Computed values

Boltzmann equation in the hybrid HSE06 predicts that Ca4TeSe3 (R3m) (temperature: 300) has a mean phonon thermal conductivity at 300 K from Boltzmann transport with the HSE06 hybrid functional of 3.31 W/mK, a lattice contribution to the thermal conductivity at 300 K, minimized over direction (Boltzmann equation, HSE06 hybrid functional) of 1.93 W/mK, a κL anisotropy (max/min) at 300 K from the HSE06 phonon BTE of 2.07, a mode-averaged relative phonon linewidth ⟨Γ/ω⟩ (HSE06 + BTE, 300 K) of 1.66 % and a relative coherence contribution to the lattice thermal conductivity at 300 K (BTE, HSE06) of 2.54 %. Boltzmann equation in the hybrid HSE06 gives Mg2TeSe (R3m) (temperature: 300) a mean phonon thermal conductivity at 300 K from Boltzmann transport with the HSE06 hybrid functional of 12.61 W/mK, a lattice contribution to the thermal conductivity at 300 K, minimized over direction (Boltzmann equation, HSE06 hybrid functional) of 10.82 W/mK, a κL anisotropy (max/min) at 300 K from the HSE06 phonon BTE of 1.25, a mode-averaged relative phonon linewidth ⟨Γ/ω⟩ (HSE06 + BTE, 300 K) of 0.87 % and a relative coherence contribution to the lattice thermal conductivity at 300 K (BTE, HSE06) of 0.52 %. Boltzmann equation in the hybrid HSE06 predicts that In3GaP4 (P-43m) (temperature: 300) has a mean phonon thermal conductivity at 300 K from Boltzmann transport with the HSE06 hybrid functional of 54.56 W/mK, a lattice contribution to the thermal conductivity at 300 K, minimized over direction (Boltzmann equation, HSE06 hybrid functional) of 54.56 W/mK, a κL anisotropy (max/min) at 300 K from the HSE06 phonon BTE of 1.00, a mode-averaged relative phonon linewidth ⟨Γ/ω⟩ (HSE06 + BTE, 300 K) of 0.26 % and a relative coherence contribution to the lattice thermal conductivity at 300 K (BTE, HSE06) of 0.32 %. Boltzmann equation in the hybrid HSE06 gives Ca4BiI5 (C2/m) (temperature: 300) a mean phonon thermal conductivity at 300 K from Boltzmann transport with the HSE06 hybrid functional of 0.80 W/mK, a lattice contribution to the thermal conductivity at 300 K, minimized over direction (Boltzmann equation, HSE06 hybrid functional) of 0.42 W/mK, a κL anisotropy (max/min) at 300 K from the HSE06 phonon BTE of 3.09, a mode-averaged relative phonon linewidth ⟨Γ/ω⟩ (HSE06 + BTE, 300 K) of 4.57 % and a relative coherence contribution to the lattice thermal conductivity at 300 K (BTE, HSE06) of 13.61 %.